According to BLYP, the (100) surface of WCrB (space group Immm) (9.1 Å film) has a calculated band gap of 0.00 eV.